Task: estimate the HSEsol result for HfVN2 (P4/mmm).
Answer: calculated E_gap 0.00 eV